Calculations on monoclinic HfO2 (space group P21/c) with DFT-r2SCAN (remark: doubtful: it includes the strain energy of another functional's geometry) yield an energy relative to the fluorite structure of -83.15 meV/atom.
With PET-OMat-S (machine-learned potential), we obtain for rock-salt titanium(III) nitride (space group Fm-3m) (pressurized to 6 GPa) (remark: without LO-TO splitting) a highest zone-center phonon of 510 cm⁻¹.
Calculations on AuCu5Sn6 (space group C2/m) with PET-OMat-S (machine-learned potential) yield a lowest optical phonon at the zone centre (negative if imaginary) of 44.01 cm⁻¹.
Calculations on Pb2HfNbO6 (space group R3m) (pressurized to 9 GPa) with DFT-r2SCAN yield a density of states at the Fermi level of 0.426 states/eV per atom.
With DFT-PBE, we obtain for AgNdO2 (space group I4_1/amd) a formation energy of -2.03 eV per atom.
With DFT-PBEsol, we obtain for NbMoCN (space group P3m1) (under uniaxial strain of +1% in the [1-100] direction) a density of states within about 0.2 eV of the Fermi level of 0.299 states/eV per atom, an energy relative to the unstrained cell of 1.272 meV/atom and a uniaxial stress, positive in tension of 3.887 GPa.
Experiment gives IrO2 (P42/mnm) a highest zone-centre phonon of 752 cm⁻¹ (rutile, A1g, highest of Raman-active modes only, Raman scattering). With DFT-r2SCAN, we obtain for IrO2 (space group P42/mnm) (remark: without LO-TO splitting) a highest zone-center phonon of 755 cm⁻¹.
Calculations on Cd5SSe4 (space group R3m) (+3% (001) biaxial strain, out-of-plane dimension fixed) with DFT-PBEsol yield a theoretical smallest direct gap of 0.404 eV.
With DFT-PBE, we obtain for IrPtGeSi (space group Pm) ((001) plane strained biaxially by +3.6%) a density of states within about 0.2 eV of the Fermi level of 0.192 states/eV per atom, an energy relative to the unstrained cell of 34.38 meV/atom and a mean in-plane stress, positive in tension of 9.170 GPa.
With DFT-PBEsol, we obtain for cobalt monoselenide (space group P6_3/mmc) a lowest optical phonon at the zone centre (negative if imaginary) of 99.88 cm⁻¹.
Calculations on Ta5NbRu6 (space group C2/m) (pressurized to 4 GPa) with DFT-r2SCAN yield a density of states within about 0.4 eV of the Fermi level of 0.765 states/eV per atom.
Calculations on Sn4Se5S3 (space group Cm) (-1% uniaxial strain along [100]) with r²SCAN+D3(BJ) (remark: doubtful) yield a hole mass (harmonic mean over directions) of 0.750 m_e.
Calculations on B2 RuGa (space group Pm-3m) (in the RuAl lattice) with DFT-PBE yield a mean distance to the nearest neighbour of 2.601 Å and a mean distance from the Ga site to its 8 nearest neighbours of 2.601 Å.
Calculations on ZrSiC2 (space group P63mc) with HSE06@PBE yield a theoretical band gap of 1.34 eV.
With PET-OMat-S (machine-learned potential), we obtain for TiTaC (space group P3m1) an elastic constant C44 of 53.60 GPa, a Poisson's ratio (Hill average) of 0.302, a longitudinal speed of sound in a polycrystal of 5.461 km/s, a transverse speed of sound in a polycrystal of 2.909 km/s and an elastic Debye temperature of 405.9 K.
In the lab, unstrained S (orthorhombic (rhombic), Fddd) shows a highest zone-centre phonon of 477 cm⁻¹ (100 K, Raman-active Ag internal mode, Raman scattering). With PBE+D3(BJ), we obtain for elemental sulfur (space group P3_121) ((11-20) plane strained biaxially by +2.4%) (remark: without LO-TO splitting) a highest zone-center phonon of 460 cm⁻¹.